First-principles data

crystal	space group	system	functional	remark	result
α-quartz SiO2	-	H_i-Zr_Si, charge -1, C1 symmetry, local vibrational mode: the 2nd highest of 4	r2SCAN meta-GGA	-	harmonic frequency 1386 cm^-1; harmonic vibrational frequency (72-site supercell, single k-point) 1424 cm^-1
fluorite-type NiSi2	-	Ru_Ni center	r2SCAN meta-GGA	not checked against measurements	principal value of the isotropic elastic dipole tensor, P (positive = expansive) 3.4 eV
clean Ru(0001) surface	-	reaction Hf(NMe2)4 → Hf(NMe2)3* + NMe2* (Hf(NMe2)4 = tetrakis(dimethylamido)hafnium) at a full inhibitor layer of HCOOH (bound by HCOOH → CHO2* + ½ H2; 7.6 per nm²), less one molecule per cell,, cell footprint 1.57 nm², gas pressure set to 10 Pa	transition-state theory on r2SCAN+rVV10	not checked against measurements; the inhibitors move aside, over an unknown barrier; the product can fall back, so it assumes a further step that takes 1 s; with estimated vibrations	log10 of the net rate per site in s⁻¹ at 150 °C, for this reaction in the absence of competing ones -7.8; log10 of the net rate per site in s⁻¹ at 250 °C, for this reaction in the absence of competing ones -10.1; log10 of the net rate per site in s⁻¹ at 350 °C, for this reaction in the absence of competing ones -11.6
reaction SiH4* → SiH3* + H* on Si-terminated tetragonal MoSi2(112) precovered with 4.0 N(CH3)2 per nm²	-	lateral cell area: 1.24 nm²	optB88-vdW//rev-vdW-DF2	not checked against measurements; an adsorbed state may be short-lived	reaction energy relative to isolated adsorbed species, without coadsorbate interactions -0.41 eV
silyl-transfer reaction HfF4 + SiH2Cl2 → Hf(SiHCl2)F3 + HF in the gas phase	-	-	ωB97X-D3(BJ)	-	length of the first reactant's hafnium–fluorine bond undergoing reaction 1.90 Å; Mayer bond order (MBO) of the reactive Hf–F bond in the first reactant 0.98; q_Hirshfeld(Hf) in the first reactant 1.07 e; length of the reacting H–Si bond in the second reactant 1.47 Å; Mayer's bond order for the reacting hydrogen-silicon bond in the second-listed reactant 0.94
hydroxylated monoclinic HfO2 (-111) facet with 2.3 terminal OH and 2.3 μ-OH groups per nm²	-	surface Hf atom (bonded to 7 O; 1.6 Å below the adsorbate-free surface's top heavy atom) beside intact adsorbed NMe3, coverage 0.76 × 10¹⁴ cm⁻²	HSE06 ΔSCF on r2SCAN+rVV10 geometries	its lab check passed, but had no case like this; less sure for a transition metal in a compound	ΔEB(Hf 4f7/2) relative to the substrate line 0.32 eV
HCl adsorbate on the Al termination of θ-CuAl2(001) with an existing oxygen adlayer of 13.7 atoms nm⁻²	-	lateral cell area: 1.46 nm²	rev-vdW-DF2	the surface itself rearranges; the layer rearranges into a lower form than its reference; an adsorbed state may be short-lived; the layer has a lower arrangement that the search missed; may include a further rebuilding of the surface	smallest bond length between Cl of the adsorbate and Al of the surface 2.62 Å; adsorbate Cl–H bond length 1.30 Å
3C-SiC	F-43m	Mn on Si's site, with the pure elements as reservoirs	r2SCAN with HSE06 band edges	not checked against measurements	formation energy for EF in the middle of the band gap 2.38 eV; lowest-formation-energy charge state at midgap 1 e
Cu	Fm-3m	C–vacancy complex, relative to the vacancy-free host, C adjacent to 5 Cu, CH4 as C source and H2 as by-product	r2SCAN+rVV10 on rescaled r2SCAN geometries	not checked against measurements	E_sol (no ZPE) 4.92 eV; heat of solution with the ZPE correction calculated in r2SCAN 4.34 eV
amorphous In2O3	-	O atom (bonded to 3 In; 2.69 Å from the defect) at an O vacancy (charge 0; the missing O was bonded to 4 In; nearest metals In at 1.8 Å, In at 2.0 Å, In at 2.6 Å, In at 3.0 Å and In at 3.7 Å)	r2SCAN meta-GGA	not checked against measurements; a learned potential made the glass; it may ionize in a larger cell; with the core hole its sign may differ	initial-state contribution to the O 1s binding energy shift from the average over O atoms in the defect-free film 0.14 eV; change in the atom's initial-state O 1s binding energy on introducing the defect 0.18 eV
amorphous InGaZnO4 of low density (5.53 g/cm³)	-	In atom (bonded to 6 O; 3.60 Å from the defect) at an O vacancy holding two H (charge 0; as two H on metals; the missing O was bonded to 3 In and 1 Ga; nearest metals Ga at 1.9 Å, In at 2.3 Å, In at 2.4 Å, In at 2.8 Å and In at 3.6 Å)	HSE06 on r2SCAN geometries	such values missed their lab check, which had only other elements; a learned potential made the glass; includes a lasting rearrangement of the glass; the sign means little, as η is near 1	¹¹⁵In quadrupolar coupling constant C_Q 228 MHz
anatase TiO2:Ga (2 Ga replacing Ti, 1 O vacancy, 8-formula-unit cell)	-	energetically most favorable arrangement found, stress-free cell (C2/m)	r2SCAN+rVV10	not checked against measurements; the anatase cell is probably only metastable	Ti effective coordination number 5.4; largest deviation of Ti from its ideal lattice site 0.35 Å; largest deviation of O from its ideal lattice site 1.24 Å
diamond-structure Si (Fd-3m) in which Bi replaces 0.781% of the atoms (N_Bi = 3.9×10²⁰ cm⁻³)	-	periodic neutral impurities, r2SCAN lattice of the undoped host, spin-orbit coupling neglected	LAK on r2SCAN geometries	not checked against measurements	cell volume times rms matrix element of the dopant potential between conduction states separated by 0.58 Å⁻¹ and lying 0.04 eV from the band edge 55 eV Å³
clean Si-Co-Si trilayer-terminated CoSi2(111) with adsorbed Co(CO)3(NO)	-	molecular adsorption, coverage 0.91 nm⁻²	r2SCAN+rVV10	at best metastable, as a reacted form is lower in r2SCAN+rVV10	substrate deformation energy E_def,sub 0.37 eV; E_def(adsorbate) 3.79 eV; interaction energy of adsorbate and substrate frozen in their adsorbed geometries -5.96 eV; nonlocal dispersion contribution to the adsorption energy -0.59 eV
clean Mo(110) surface	-	bis(ethylcyclopentadienyl)ruthenium adsorbed on a full inhibitor layer of trimethoxy(propyl)silane (bound by Si(nPr)(OMe)3 → SiC5H13O2* + CH2O* + ½ H2; 2.0 per nm²), less one molecule per cell,, slab cell with a surface area of 1.54 nm²	r2SCAN+rVV10	-	minimum interatomic distance between H of the adsorbed molecule and Mo of the substrate surface 1.88 Å; minimum interatomic distance between Ru of the adsorbed molecule and Mo of the substrate surface 2.63 Å; vertical distance of the precursor's Ru above the undisturbed layer's highest heavy atom -3.3 Å; adsorbate net charge from Bader analysis -0.87 e
decomposition of adsorbed Al(C2H5)Cl2 to adsorbed AlCl2 and adsorbed C2H5 on Al/Ni-terminated NiAl(110)	-	-	rev-vdW-DF2	this method puts whole depositions too far uphill	reaction energy relative to isolated adsorbed species, without coadsorbate interactions 0.49 eV
amorphous InGaZnO_x (In/Ga/Zn molar ratio 2/1/3)	-	In atom (neighbours O at 2.13, 2.14, 2.18 and 2.20 Å; nearest metal Zn at 3.16 Å; 2.08 Å from the defect) with the most spin in its sphere at an O vacancy (charge +1; the missing O was bonded to 2 In and 2 Zn; nearest metals Zn at 2.0 Å, In at 2.1 Å, In at 2.4 Å, Zn at 2.8 Å and In at 3.4 Å)	HSE06 on r2SCAN geometries	a learned potential made the glass; it may ionize in a larger cell; this form is never the stable one in HSE06	s-like net spin within the atom's PAW radius 0.148 electrons; p-electron spin moment of the atom within its PAW sphere 0.056 electrons; l = 2 spin population in the atom's PAW augmentation sphere 0.008 electrons
initially unpassivated, dimerized germanium (100) in the buckled p(2×2) structure, after adsorbing 3.1 fluorine atoms per nm²	-	reaction 1/2 F2(g) → F(surface), A = 1.28 nm² per surface cell	rev-vdW-DF2//r2SCAN+rVV10	r2SCAN+rVV10 missed its lab check on metals	integral reaction energy at this coverage, averaged from zero coverage -3.50 eV; coverage-averaged reaction energy, 1.6 nm⁻² → this coverage -3.47 eV
isolated slab of 12 cation layers cleaved from bulk α-Al2O3 (corundum, R-3c) along the (10-10) plane	-	hkl in the 4.8 × 4.8 × 13.0 Å cell setting, 3 H2O/62 Å² adsorbed on each face	r2SCAN+rVV10	not checked against measurements	surface excess stress parallel to the cell edge of length 4.75 Å (positive values indicate tension) 0.04 N/m; diagonal component of the surface stress tensor perpendicular to the 4.75 Å lattice vector (tension taken as positive) 0.58 N/m; shear surface stress abs(f12) (axis 1 along the 4.75 Å lattice vector) 0.65 N/m
CH3CH(CH3)NC(CH3)N adsorbed on Co/Si-terminated CoSi(100)	-	-	r2SCAN+rVV10//rev-vdW-DF2	the same calculation in rev-vdW-DF2 missed its lab check; the slab's lower magnetic state isn't used	formation energy taking CH4(g), NH3(g) and H2(g) as reference states 4.00 eV
otherwise H-covered Si(001)-2×1, strained by +3.0% in its plane	-	reaction Cl* + H* → HCl(g) (recombinative desorption) with one atom from each of two neighbouring top atoms that aren't dimerised (SiH-Cl and SiH-H), 2.51 nm² cell	ωB97M-V//r2SCAN+rVV10	r2SCAN+rVV10 missed its lab check on barriers; a lower path may exist	activation energy 2.43 eV; reverse barrier from the adsorbed products 1.48 eV
atomic I adsorbed on Si-terminated IrSi(011) (axes b < a < c)	-	-	optB88-vdW//rev-vdW-DF2	the same calculation in rev-vdW-DF2 missed its lab check on binding energies	adsorption Gibbs free energy ΔG_ads(T, p) at T = 200 °C and p = 10 Pa, harmonic approximation -1.57 eV; adsorption Gibbs free energy ΔG_ads(T, p) at T = 300 °C and p = 10 Pa, harmonic approximation -1.36 eV; adsorption Gibbs free energy ΔG_ads(T, p) at T = 400 °C and p = 10 Pa, harmonic approximation -1.16 eV
amorphous InGaZnO_x (In/Ga/Zn molar ratio 3/1/2)	-	O atom (of a hydroxyl; neighbours In at 2.14 Å (which has 6 O), In at 2.19 Å (6 O); H at 0.979 Å; 0.98 Å from the defect) at interstitial H (charge -1; as a hydroxyl; nearest metals Zn at 2.2 Å, In at 2.4 Å, In at 2.6 Å, In at 2.7 Å and Ga at 3.0 Å)	r2SCAN meta-GGA	such values missed their lab check; a learned potential made the glass; metals trap two of the electrons, and in HSE06 such forms are almost never as stable as charge +1; the sign means little, as η is near 1	oxygen-17 quadrupolar coupling C_Q -5.76 MHz; asymmetry parameter η of the electric field gradient tensor 0.86
added fluorine atom in amorphous Ru50Ta50	-	single cell, lowest-energy site, Ta neighbors at 2.09, 2.20, 2.30 and 2.42 Å	r2SCAN meta-GGA	a learned potential made the glass	Bader effective charge of F -0.85 e; approx. partial volume V_F 7.1 Å^3; maximum host-atom displacement (Ta atom) 0.40 Å